crystal	case	functional	remark	result
non-crystalline TiSi2O6	reaction Si-O + NH3 → Si-NH2 + H-O of one molecule with one Si-O bond, site selected as typical, Si–O distance 1.63 Å, first shell of 4 O for the attacked Si and 2 Si for the leaving O, Si–O–Si = 126°	r²SCAN on r²SCAN+rVV10 geometries	the same calculation in r2SCAN+rVV10 missed its lab check on reaction energies; a learned potential made the glass; other bonds change too; the search is unsure in glasses with a metal; counted from a lower form of the glass	ΔE_rxn (vs. free molecule + empty glass, negative = favourable) 0.94 eV
(101)-oriented α-cristobalite SiO2 with a single-silanol surface concentration of 4.9 × 10¹⁴ cm⁻²	O atom (in Cl3HMoO2; bonded to H, O and Mo; donating an H bond to O) of the adsorbed product of the step O-MoCl4* + H2O2 → O-MoCl3(OOH)* + HCl (earlier: MoCl5 binds at O-H and loses Cl as HCl), adsorbed at a surface density of 0.61 × 10¹⁴ per cm²	r²SCAN ΔSCF on r²SCAN+rVV10 geometries	its lab check passed, but had no case like this; the product may have lower forms; less sure, as electrons probably drifted into a level that the hole pulls down	O 1s binding energy (referenced to the vacuum level of the adsorbate-free surface, calibrated to one measured line) 540.26 eV; O 1s core-level shift with respect to the substrate line 2.29 eV; final-state term of ΔEB(O 1s) relative to the substrate peak -0.70 eV
(0001)-oriented wurtzite Al0.67Sc0.33N between short-circuited titanium-terminated TiN(111) electrodes	8 cation planes thick, ordered alloy with zigzag chains of the rarer cation, rock-salt TiN strained to fit the film, abrupt single-domain model, with Al in place of all the outermost cations at its top interface, polarized toward the top interface, planes counted from the interface that the polarization points away from	r²SCAN+rVV10	not checked against measurements; the electrode is strained by up to 5.6%	average atoms-in-molecules (AIM) charge per cation in cation layer 7 2.22 e; average atoms-in-molecules (AIM) charge per cation in cation layer 8 1.79 e
gas-phase dissociative ionization e⁻ + Pt(CO)3(SMe2) → Pt(CO)3 + Me2S⁺ + 2 e⁻	-	ωB97M-V//ωB97X-D3(BJ)	not checked against measurements	reaction threshold energy from thermochemistry at 0 K 9.02 eV